Formula  Symmetry  Method  Result  experimental value
Ni<sub>9</sub>Co  #4  DFT (r2SCAN)  maximum magnetic moment on an individual atom 2.08 Bohr magnetons; volume magnetization μ<sub>0M</sub> 0.93 T; absolute DOS spin polarization at E<sub>F</sub> 74 %; E(lowest non-FM order) − E(FM) 25 meV per magnetic atom  Co0.1Ni0.9 (alloy, fcc, Fm-3m): saturation moment per atom = 0.712 μB (298 K)
HfZrFe4Si2  P4/mmm  DFT-PBEsol  total magnetic moment per atom 0.00 μB per atom  -
W<sub>3</sub>SeF<sub>16</sub>  #2  DD-RSH-CAM with spin-orbit coupling  calculated excess of the smallest direct bandgap over the fundamental bandgap at the DD-RSH-CAM level 0.08 eV  -
Ni<sub>13</sub>Sc<sub>3</sub>B<sub>2</sub>  #191  DFT (r2SCAN)  elastic shear modulus 89 GPa; elastic modulus 229 GPa  -